First-principles data

Task: estimate the r²SCAN result for B20 NiSi.
Answer: average self-force constant of Ni 121 N/m and average self-force constant of Si 157 N/m